beta-silicon nitride (space group P63/m), nearest-neighbor P_Si–P_Si pair, N↑ − N↓ equivalent to 0 μB at q = 0 and 1 μB at q = -1; r2SCAN + one-dimensional multiphonon theory with HSE06 coupling (remark: it has rearranged away from the named sites; one charge is never the lowest (negative U); from an extrapolated curve; such values missed their lab check badly, and real capture can be far faster); direct nonradiative multiphonon electron capture cross section at T = 300 K, initial charge state 0 1.4e-16 cm²